With ωB97M-V//r²SCAN+rVV10, we obtain for the reaction OH* + Si(OH)(OtBu)3 → C12H27O4Si* + H2O (Si(OH)(OtBu)3 = tris(tert-butoxy)(hydroxy)silane) at a full inhibitor layer of (dimethylamino)trimethylsilane (bound by SiMe3(NMe2) + H* → SiC3H9* + C2H7N; 2.8 per nm²), less one molecule per cell, on OH-terminated amorphous SiO2 (4.1 OH nm⁻²) (1.45 nm² cell) (remark: not checked against measurements; one patch of a glass that a learned potential made; the slab has a lower form) a transition-state energy relative to the separated reactants of 0.52 eV, an energy barrier with respect to the adsorbed state of 1.55 eV, a change in transition-state energy due to the inhibitor (inhibited − uninhibited, most favorable site on each) of 0.56 eV, a ΔE, separated reactants → adsorbed products of -0.27 eV and a reaction energy including product desorption, relative to the separated reactants of 0.09 eV.
Calculations on the reaction Ru(C6H6)(chd·H)* + H2 → Ru(chd·H)(H2)* + C6H6 (with the co-reactant's H-H bond parted) on a-Al2O3 (7.2 OH/nm²) bearing O-Ru(C6H6)(chd·H)* formed by O-H* + Ru(C6H6)(chd) → O-Ru(C6H6)(chd·H)* (1.11 nm² cell, gas at 10 Pa) with transition-state theory on ωB97M-V//r²SCAN+rVV10 (remark: not checked against measurements; a higher saddle may lie on the way; a lower path may exist; one patch of a glass that a learned potential made; the slab has a lower form; with estimated vibrations) yield an activation energy of the reaction from the adsorbed state, from the local Arrhenius slope at 250 °C of 1.10 eV, a decadic logarithm of the rate coefficient in s⁻¹ for reaction out of the adsorbed state at 250 °C of 1.5 and a log10 of the reaction probability per surface collision at 250 °C of -11.3.
With transition-state theory on r²SCAN+rVV10, we obtain for the reaction C7H15F3NSi* → CH2* + C6H13F3NSi* at a full inhibitor layer of (dimethylamino)dimethyl(3,3,3-trifluoropropyl)silane (bound by SiMe2(C2H4CF3)(NMe2) → SiC7H15NF3* + ½ H2; 2.0 per nm²) on clean molybdenum (110) surface (1.54 nm² cell) (remark: this method missed its lab check on layers' densities and losses; the reference surface relaxed to a lower form; with estimated vibrations) an Arrhenius activation energy for the forward reaction (250 °C) of 0.32 eV, a log10 of the forward pre-exponential factor (in s⁻¹) at 250 °C of 13.0, a log10 of the first-order rate constant of the forward reaction in s⁻¹ at 250 °C of 10.0 and a log10 of the site-normalized forward reaction rate in s⁻¹ at 250 °C, treating the reaction as irreversible of 10.0.
With transition-state theory on optB88-vdW//r²SCAN+rVV10, we obtain for dicarbonyl(cyclopentadienyl)cobalt adsorbed on a full inhibitor layer of (dimethylamino)trimethylsilane (bound by SiMe3(NMe2) → SiC5H14N* + ½ H2; 2.0 per nm²) on clean cobalt (0001) surface (1.47 nm² cell) (remark: not checked against measurements; with estimated vibrations) a molecular desorption activation energy from the local Arrhenius slope at 250 °C of 1.64 eV, a log10 of the rate constant for non-dissociative desorption in s⁻¹ at 150 °C of -1.0, a log10 of the rate constant for non-dissociative desorption in s⁻¹ at 250 °C of 2.8 and a log10 of the rate constant for non-dissociative desorption in s⁻¹ at 350 °C of 5.3.
Calculations on the initial uptake of RuO4 with no inhibitor on Ru(10-10) (clean) vs. a-SiO2 (4.1 OH nm⁻²) (precursor at 10 Pa) with transition-state theory on optB88-vdW//r²SCAN+rVV10 (no better than guessing on published processes) (remark: r2SCAN+rVV10 missed its lab check on sticking probabilities; first steps on ideal surfaces, not a film's selectivity; one patch of a glass that a learned potential made; the limits are for a further step that takes 1 s or no time; the slab has a lower form; this approach missed its lab check on selectivity; uptake on Ru(10-10) may be too high) yield a lower bound on log10 of the ratio of uptake rates, Ru(10-10) to SiO2, at 150 °C of 10.1, a lower bound on log10 of the ratio of uptake rates, Ru(10-10) to SiO2, at 250 °C of 9.0, a lower bound on log10 of the ratio of uptake rates, Ru(10-10) to SiO2, at 350 °C of 8.2, an upper bound of log_10(r_Ru(10-10)/r_SiO2), r = uptake rate, at 150 °C of 22.2, an upper bound of log_10(r_Ru(10-10)/r_SiO2), r = uptake rate, at 250 °C of 21.1 and an upper bound of log_10(r_Ru(10-10)/r_SiO2), r = uptake rate, at 350 °C of 20.3.
Calculations on tetrakis(dimethylamido)hafnium adsorbed on a full inhibitor layer of pinacolborane (bound by HBpin + H* → BC6H12O2* + H2; 1.7 per nm²) on a-Si3N4 with an areal density of 4.3 per nm² for NH2 and 4.3 per nm² for NH (1.16 nm² cell, gas at 10 Pa) with transition-state theory on optB88-vdW//r²SCAN+rVV10 (remark: not checked against measurements; one patch of a glass that a learned potential made; the slab has a lower form; with estimated vibrations) yield a log10 of the equilibrium fractional coverage by the intact molecule at 250 °C, ignoring reactions of -4.7.
With rev-vdW-DF2//r²SCAN+rVV10, we obtain for the reaction O-H* + Si3H8 → O-SiH2(SiH3)* + SiH4 on OH-terminated amorphous HfO2 (6.7 OH nm⁻²) (1.19 nm² cell) (remark: not checked against measurements; one patch of a glass that a learned potential made) a ΔE, separated reactants → adsorbed products of -1.35 eV, a reaction energy including product desorption, relative to the separated reactants of -0.96 eV and an energy of desorption of the volatile product of 0.39 eV.
Calculations on the reaction Ru(chd)(CO)3 → RuC8H7O2* + H* + CO* (in which further bonds part too; Ru(chd)(CO)3 = tricarbonyl(1,3-cyclohexadiene)ruthenium) on clean copper (111) surface (0.88 nm² cell, gas at 10 Pa) with transition-state theory on rev-vdW-DF2//r²SCAN+rVV10 (remark: this method missed its lab check on sticking probabilities; a lower, reacted state exists; assumes that the H is carried off; other bonds change too) yield a lg(r_net / s⁻¹) per site, competing pathways excluded, T = 150 °C of -7.4, a lg(r_net / s⁻¹) per site, competing pathways excluded, T = 250 °C of -6.3, a lg(r_net / s⁻¹) per site, competing pathways excluded, T = 350 °C of -5.5 and a lg(r_net / s⁻¹) per site, competing pathways excluded, T = 450 °C of -4.9.
Calculations on the reaction MoF6 → MoF5* + F* at a full inhibitor layer of ethanol (bound by EtOH → C2H5O* + ½ H2; 6.7 per nm²) on clean tungsten (110) surface (1.48 nm² cell, gas at 10 Pa) with transition-state theory on optB88-vdW//r²SCAN+rVV10 (remark: not checked against measurements; from a constrained structure, not a true saddle; the adsorbed precursor is ionized, so this holds only at about one per cell; the rate leaves out the wait in a deeper state, so may be far too fast; the top may be a constrained point on the way into the layer; with estimated vibrations) yield a lg(r_net / s⁻¹) per site, competing pathways excluded, T = 250 °C of 3.5, a lg(r_net / s⁻¹) per site, competing pathways excluded, T = 400 °C of 2.6 and a lg(r_net / s⁻¹) per site, competing pathways excluded, T = 550 °C of 0.9.
With optB88-vdW//r²SCAN+rVV10, we obtain for the reaction Ru(dmbd)(CO)2* + H2 → RuH(CO)2(dmbd·H)* on wurtzite CoO(0001) with 5.7 bridging OH per nm² (a model of cobalt's native oxide), carrying the product of Ru(dmbd)(CO)3 → Ru(dmbd)(CO)2* + CO (1.40 nm² cell) (remark: not checked against measurements; this method nearly closes the oxide's gap) an energy barrier with respect to the adsorbed state of 1.53 eV, a transition-state energy relative to the separated reactants of 1.43 eV and an E(adsorbed products) − E(separated reactants), with the surface annealed of -0.38 eV.
With r²SCAN+rVV10, we obtain for the reaction [C5H4N]H* + HfCl4 → [C5H4N]HfCl3* + HCl at a full inhibitor layer of pyridine (bound by pyridine → C5H4N* + H*; 2.0 per nm²) on model native oxide of Mo: a-MoO3, 4.1 OH nm⁻² (1.46 nm² cell) (remark: not checked against measurements; from a constrained structure, not a true saddle; its electronic state is in doubt; one patch of a glass that a learned potential made) an energy barrier with respect to the adsorbed state of 2.32 eV.
Calculations on the reaction GaCl3 → GaCl2* + Cl* at a full inhibitor layer of aniline (bound by aniline → C6H6N* + ½ H2; 4.5 per nm²), less one molecule per cell, on bare (100) face of TiN (1.78 nm² cell, gas at 10 Pa) with transition-state theory on rev-vdW-DF2//r²SCAN+rVV10 (remark: not checked against measurements; from a constrained structure, not a true saddle; no saddle was found; with estimated vibrations) yield a log10 of the reaction probability per surface collision at 250 °C of 0.0.
Calculations on the reaction C4H10O3P* + H2O → BuPO3H2 + OH* at a full inhibitor layer of butylphosphonic acid (bound by BuPO3H2 + OH* → PC4H10O3* + H2O; 1.4 per nm²) on amorphous WO3 with 4.1 OH per nm² (a model of tungsten's native oxide) (1.46 nm² cell) with r²SCAN+rVV10 (remark: this method missed its lab check on layers' densities and losses; an approximate top, which may be no true saddle; an unconfirmed saddle; one patch of a glass that a learned potential made) yield an energy barrier with respect to the adsorbed state of 1.86 eV and a transition-state energy relative to the separated reactants of 1.21 eV.
Calculations on the reaction Ru(CO)3(tmm·H)* + H2 → RuH(CO)3* + tmm·H2 on Si(100)-(2×1), with one H on each dimer atom, carrying the product of Si-H* + Ru(tmm)(CO)3 → Si-Ru(CO)3(tmm·H)* (1.18 nm² cell) with r²SCAN+rVV10 (remark: the precursor's own reaction is doubtful) yield a length of the new Ru-H bond in the product of 1.66 Å.
Calculations on the reaction Co(iPr-amd)2 → C16H33CoN4* + H* (by C-H scission; Co(iPr-amd)2 = bis(N,N'-diisopropylacetamidinato)cobalt) on clean ruthenium (0001) surface (1.57 nm² cell) with RPBE//r²SCAN+rVV10 (remark: r2SCAN+rVV10 missed its lab check on barriers) yield a transition-state energy relative to the separated reactants of 2.08 eV.
With HSE06-D3(BJ)//r²SCAN+rVV10, we obtain for the reaction Si-H* + Mo(PhEt)2 → Si-Mo(PhEt)(PhEt·H)* (Mo(PhEt)2 = bis(ethylbenzene)molybdenum) on (0001) face of 4H-SiC with a single hydrogen atom on every outermost silicon (0.98 nm² cell) (remark: not checked against measurements; a structure isn't fully relaxed; on the hexagonally stacked one of this polytype's two terraces; other bonds change too) a ΔE, separated reactants → adsorbed products of 1.95 eV.
With r²SCAN+rVV10, we obtain for the reaction RuCp2 → Ru(C5H5)* + C5H5* (RuCp2 = bis(cyclopentadienyl)ruthenium) on disordered RuO2 layer on Ru(0001), with 3.8 OH per nm² (a model of ruthenium's native oxide) (1.57 nm² cell) (remark: this method missed its lab check on barriers; a lower path may exist; a structure isn't fully relaxed; one patch of a glass that a learned potential made; the saddle may be that of another motion) an energy barrier with respect to the adsorbed state of 1.58 eV and a transition-state energy relative to the separated reactants of 0.47 eV.